Compound & Symmetry & Method & RPA surface energy [J/m^2] \\
\hline
NaMg$_{3}$Pt$_{2}$Ga$_{2}$ & P3m1 & RPA on RPBE's orbitals, for r²SCAN's lowest face & 0.46 \\
ordered Hf$_{0.25}$Ti$_{0.75}$C & Pm$\bar{3}$m & RPA on RPBE's orbitals, for r²SCAN+rVV10's lowest face & 2.01 \\
Rb$_{2}$Sr$_{2}$Nb$_{3}$O$_{10}$ & I4/mmm & RPA on RPBE's orbitals, for r²SCAN+rVV10's lowest face & 0.20 \\
zincblende lithium bromide & - & RPA on RPBE's orbitals, for r²SCAN+rVV10's lowest face & 0.26 \\
ordered Hf$_{0.5}$Zr$_{0.5}$C & I4$_{1}$/amd & RPA on RPBE's orbitals, for r²SCAN's lowest face & 2.06 \\
CoAl3 & C2/m & RPA on RPBE's orbitals, for r²SCAN's lowest face & 1.68 \\
aluminum antimonate (AlSbO$_{4}$) & Cmmm & RPA on RPBE's orbitals, for r²SCAN's lowest face & 0.82 \\
CoNiGaSnGe & P3m1 & RPA on RPBE's orbitals, for r²SCAN's lowest face & 0.88 \\
Lu$_{2}$RuAl & P4/mmm & RPA on RPBE's orbitals, for r²SCAN's lowest face & 1.38 \\
ZrOSe & P4/nmm & RPA on RPBE's orbitals, for r²SCAN+rVV10's lowest face & 0.39 \\
Ni$_{2}$ZnSi & Fm$\bar{3}$m & RPA on RPBE's orbitals, for r²SCAN's lowest face & 1.47 \\
CuAlHf$_{2}$N$_{4}$ & P3m1 & RPA on RPBE's orbitals, for r²SCAN's lowest face & 1.82 \\